| Crystal | Case | Theory | Remark | Result |
|---|---|---|---|---|
| the gas-phase reaction Nb(NMe2)5 → NbH(NMe2)4 + MeN=CH2 | - | ωB97M-V//PBE0-D3(BJ) | not checked against measurements; the saddle lies below the separated products | activation enthalpy at 298 K (one step) 146.5 kJ/mol; Gibbs energy of activation at 298 K and 1 bar (one step) 145 kJ/mol; Gibbs energy of activation at 500 K and 1 bar (one step) 145 kJ/mol; Gibbs energy of activation at 700 K and 1 bar (one step) 146 kJ/mol |
| the gas-phase reaction Se(NMe2)2 + NH3 → Se(NH2)(NMe2) + HNMe2 | - | r²SCAN-D4//ωB97M-V | not checked against measurements; the barrier from the reactants' complex may be much higher | activation enthalpy at 298 K (one step, from separated reactants) 116.6 kJ/mol |
| gas-phase reaction MoOF4 + Si(OH)(OSiH3)3 → MoO(OSi(OSiH3)3)F3 + HF | second reactant: a molecular model of a lone silanol; surface modeled: silica | ωB97M-V//ωB97X-D3(BJ) | not checked against measurements | activation enthalpy at 298 K (from separated reactants, singlet path) 6.7 kJ/mol |
| gas-phase reaction HF + Si(CH3)(OSiH3)3 → CH4 + SiF(OSiH3)3 | second reactant: a molecular model of a methyl; surface modeled: a low-k organosilicate | PW6B95-D3(BJ)//ωB97X-D3(BJ) | not checked against measurements | activation enthalpy at 298 K (from separated reactants, singlet path) 135.3 kJ/mol |